We ran HSEsol on cesium mercury antimonide (CsHgSb) in P6<sub>3</sub>/mmc and found that its atomic volume is 39 Å^3/atom.
We ran r2SCAN+rVV10 on Hf3Ni3Sb4 in Cm and found that its atomic volume is 21 Å^3/atom.